[r2SCAN] hexagonal cadmium monoxide (CdO) [P63/mmc]: 4d orbital population per Cd atom (occupied states) = 9.9, band center ε_4d − E_VBM of occupied Cd states = -6.61 eV, 2p orbital population per O atom (occupied states) = 5.3, band center ε_2p − E_VBM of occupied O states = -2.05 eV
[r2SCAN] monoclinic K2RaPb4 [C2/c]: 3p orbital population per K atom (occupied states) = 6.0, occupied K 3p band centre relative to E_F = -15.62 eV, 6s orbital population per Pb atom (occupied states) = 1.7, occupied Pb 6s band centre relative to E_F = -8.26 eV, 6p orbital population per Pb atom (occupied states) = 2.9, occupied Pb 6p band centre relative to E_F = -1.65 eV
[r2SCAN] ScZrGe [I4/mmm]: 3d orbital population per Sc atom (occupied states) = 2.0, occupied Sc 3d band centre relative to E_F = -1.60 eV, 4d orbital population per Zr atom (occupied states) = 3.0, occupied Zr 4d band centre relative to E_F = -1.67 eV, 4s orbital population per Ge atom (occupied states) = 1.4, occupied Ge 4s band centre relative to E_F = -8.84 eV
[r²SCAN+rVV10] monoclinic LaPtTe [C2/m]: 5s orbital population per Te atom (occupied states) = 1.7, occupied Te 5s band centre relative to E_F = -12.12 eV, 5p orbital population per Te atom (occupied states) = 4.4, occupied Te 5p band centre relative to E_F = -3.68 eV
[r²SCAN+U] monoclinic K2Fe3(P2O7)2·2H2O [P21/c]: 3p orbital population per P atom (occupied states) = 1.1, band center ε_3p − E_VBM of occupied P states = -7.21 eV, 2p orbital population per O atom (occupied states) = 5.1, band center ε_2p − E_VBM of occupied O states = -5.03 eV
[r2SCAN] HfZr2Zn6 [P6/mmm]: 5d orbital population per Hf atom (occupied states) = 3.7, occupied Hf 5d band centre relative to E_F = -1.92 eV, 4d orbital population per Zr atom (occupied states) = 3.6, occupied Zr 4d band centre relative to E_F = -1.68 eV, 3d orbital population per Zn atom (occupied states) = 9.9, occupied Zn 3d band centre relative to E_F = -7.22 eV
[r²SCAN+U] triclinic SrLa2Co3O9 [P-1]: 2p orbital population per O atom (occupied states) = 5.0, band center ε_2p − E_VBM of occupied O states = -2.72 eV
[r2SCAN] monoclinic CdGa2TeO6 [C2/c]: 5s orbital population per Te atom (occupied states) = 1.5, band center ε_5s − E_VBM of occupied Te states = -8.41 eV, 5p orbital population per Te atom (occupied states) = 1.8, band center ε_5p − E_VBM of occupied Te states = -4.58 eV, 2p orbital population per O atom (occupied states) = 5.0, band center ε_2p − E_VBM of occupied O states = -2.75 eV
[r2SCAN] TaNb4Ni4P4 [I4/m]: 3p orbital population per P atom (occupied states) = 3.6, occupied P 3p band centre relative to E_F = -5.59 eV
[r²SCAN+U+rVV10] trigonal FeMoCl6 [P-31c]: 3d orbital population per Fe atom (occupied states) = 5.8, band center ε_3d − E_VBM of occupied Fe states = -6.31 eV, 4d orbital population per Mo atom (occupied states) = 4.5, band center ε_4d − E_VBM of occupied Mo states = -2.55 eV, 3p orbital population per Cl atom (occupied states) = 5.4, band center ε_3p − E_VBM of occupied Cl states = -2.41 eV
[r²SCAN+rVV10] FrCeAuTe3 [Cmcm]: 5d orbital population per Ce atom (occupied states) = 2.3, 4f orbital population per Ce atom (occupied states) = 1.1, band center ε_4f − E_VBM of occupied Ce states = -0.71 eV, 5d orbital population per Au atom (occupied states) = 9.7, band center ε_5d − E_VBM of occupied Au states = -3.90 eV, 5s orbital population per Te atom (occupied states) = 1.7
[r2SCAN] tetragonal BaPd6As2 [P4/mmm]: 5p orbital population per Ba atom (occupied states) = 6.0, occupied Ba 5p band centre relative to E_F = -13.98 eV, 4d orbital population per Pd atom (occupied states) = 9.3, occupied Pd 4d band centre relative to E_F = -2.76 eV, 4s orbital population per As atom (occupied states) = 1.7, occupied As 4s band centre relative to E_F = -11.53 eV
[r²SCAN+rVV10] rhombohedral Ba8Pt3P [R-3m]: 5p orbital population per Ba atom (occupied states) = 6.0, occupied Ba 5p band centre relative to E_F = -14.20 eV, 5d orbital population per Pt atom (occupied states) = 9.5, occupied Pt 5d band centre relative to E_F = -3.04 eV, 3p orbital population per P atom (occupied states) = 5.0, occupied P 3p band centre relative to E_F = -2.01 eV
[r2SCAN] Th9PaO20 [P-1]: 6d orbital population per Th atom (occupied states) = 1.3, band center ε_6d − E_VBM of occupied Th states = -6.37 eV, 5f orbital population per Th atom (occupied states) = 0.6, band center ε_5f − E_VBM of occupied Th states = -5.07 eV, 6d orbital population per Pa atom (occupied states) = 1.4, band center ε_6d − E_VBM of occupied Pa states = -6.44 eV
[r²SCAN+rVV10] K4Pa3UTe8 [R-3m]: 3p orbital population per K atom (occupied states) = 6.0, occupied K 3p band centre relative to E_F = -15.29 eV, 6d orbital population per Pa atom (occupied states) = 2.6, 5f orbital population per Pa atom (occupied states) = 1.9, occupied Pa 5f band centre relative to E_F = -0.78 eV, 6d orbital population per U atom (occupied states) = 2.2
[r²SCAN+rVV10] Ge2TeSe [Pm]: 4s orbital population per Ge atom (occupied states) = 1.9, occupied Ge 4s band centre relative to E_F = -7.70 eV, 4p orbital population per Ge atom (occupied states) = 2.1, 5s orbital population per Te atom (occupied states) = 1.8, occupied Te 5s band centre relative to E_F = -11.86 eV, 5p orbital population per Te atom (occupied states) = 4.1